Crystal	Space group	System	Theory	Result
PtNi7	P-6m2	+2.4% biaxial strain in the (0001) plane	DFT (LDA)	calculated Eg 0.00 eV
HfMnPd6	P4/mmm	-	DFT-PBEsol	magnetization M 0.51 μB/atom